DFT results

- amorphous SiO2 with 4.1 OH/nm², band of the bend of OH bonded to Si (one mode per cell) at the reacting site after the step O-H* + O-SiMe2(NMe2)* → (O)2SiMe2* + HNMe2 (earlier: SiMe2(NMe2)2 binds at O-H and loses NMe2 as HNMe2), simulation cell of 1.5 nm²: PBEsol (remark: not checked against measurements; one small patch, and a learned potential made the glass; the product may have lower forms) infrared intensity (per cell, field normal to the surface) 63 km/mol